Computed values

Task: estimate the LAK on r2SCAN geometries result for a Ga atom (bonded to 4 O; 3.16 Å from the defect) at interstitial H (charge -1; as H on metal; nearest metals Ga at 1.7 Å, Zn at 1.9 Å, Ga at 2.5 Å, Ga at 2.6 Å and Ga at 3.2 Å) in amorphous phase of In-Ga-Zn-O with 1:4:1 cation stoichiometry (remark: such values missed their lab check; a learned potential made the glass; usually not the lowest form at this charge).
Answer: quadrupole coupling C_Q of ⁷¹Ga -14.6 MHz